According to PBE, the ZrPtSi (010) surface (Pnma) (3.9-Å-thick slab) has a surface energy of 2.1 J/m2. At the PBEsol level, CuAgZn4In2Se8 (Amm2) shows a mean distance from Ag to its 4 nearest neighbours of 2.567 Å. According to HSE06@PBE, a 2D form of ordered GaSe0.5S0.5 (P3m1) (2-layer) has a calculated smallest direct gap of 2.655 eV. According to PET-OMAD-S+D3(BJ) (machine-learned potential), Sc2InAl2N5 (Cm) has a volume of 10 Å³/atom. According to PBEsol, GaAl2As2Sb (P3m1) has a bulk modulus of 63 GPa. At the PET-OMat-S (machine-learned potential) level, InGaAsBi (R3m) shows a volume of 32 Å³/atom. At the SevenNet-l3i5 (machine-learned potential) level, a neutral Ir-site vacancy (site 2 of 2) in ZrTaIr2Si2 (Pmn21) (24 atoms per supercell, pure elements as reference) shows a defect formation energy of 2.2 eV. According to LDA, NbWSe4 (P-3m1) has a density of states within about 0.4 eV of the Fermi level of 0.386 states/eV per atom. At the r2SCAN level, Ga substituting for Si in BaAlSi (P-6m2) (x_Ga = 25%) shows a lattice constant a of 4.349 Å, a lattice constant c of 5.196 Å, a mean distance from the doped site to its 3 nearest neighbours of 2.508 Å and a change in volume per atom of 1.900 %. According to PBE+D3(BJ), a neutral Ga-site vacancy (site 4 of 5) in Ga5AlN6 (Cm) (36 atoms per supercell, pure elements as reference) (remark: doubtful: it includes the strain energy of another functional's geometry) has a defect formation energy of 7.5 eV. According to revPBE, the (110) surface of MoB4 (Immm) (12.6 Å film) has a work function of 4.9 eV. At the PBE level, C substituting for N (site 2 of 8) in ordered Ge2.5Si0.5N4 (Pm) (sublattice concentration 1/16) (remark: doubtful: it includes the strain energy of another functional's geometry) shows a substitution energy of 2.4 eV. According to r2SCAN, Nb2Cr2CN (P4mm) has a volume of 11 Å³/atom. At the r2SCAN level, Si substituting for N in zincblende gallium nitride (sublattice concentration 1/16) shows a net spin moment of the cell of 1 μB and a largest spin moment on one atom of 0.162 μB. According to PBEsol, ordered CdSe0.75S0.25 (P-43m) has a volume of 27 Å³/atom. At the HSE06@PBE level, Se substituting for S (site 2 of 4) in HfSnS4 (P3m1) (sublattice concentration 1/16) shows a calculated widest gap near the Fermi level of 1.841 eV and a calculated gap between filled and empty levels of 1.841 eV. At the RPBE level, Li7Sn2 (Cmmm) shows a density of states within about 0.4 eV of the Fermi level of 0.167 states/eV per atom. According to PBEsol, Nb substituting for Mo in ordered W0.8Mo0.2 (R-3m) (sublattice concentration 1/7) has a substitution energy of -0.3 eV. At the PBE level, TaTi3Ge2Si6 (C2) shows a density of states within about 0.4 eV of the Fermi level of 0.298 states/eV per atom and an energy of mixing from Ti2GeSi3 and Ta2GeSi3 in the C2 structure of -14.60 meV/atom. At the r2SCAN level, the ordered In0.5Al0.5As (11-20) surface (P3m1) (10.4-Å-thick slab) shows an ionization energy of 5.4 eV. According to r2SCAN, a neutral S-site vacancy in ordered MgS0.5Te0.5 (P3m1) (36 atoms per supercell, pure elements as reference) has a defect formation energy of 4.8 eV. At the rev-vdW-DF2 level, a sheet of SnGeBi4Te8 (C2/m) (1 layer) shows a mean distance to the nearest neighbour of 3.058 Å, a height between the outermost atoms of 11.23 Å, a lattice constant a of 4.376 Å and a lattice constant b of 7.594 Å. At the EAM (force field) level, the nickel trialuminide (010) surface (Pnma) (11.0-Å-thick slab) shows a surface energy of 1.4 J/m2. At the PET-OMat-S (machine-learned potential) level, the MgTiCu2 (110) surface (P4/mmm) (8.8-Å-thick slab) shows a surface energy of 1.4 J/m2.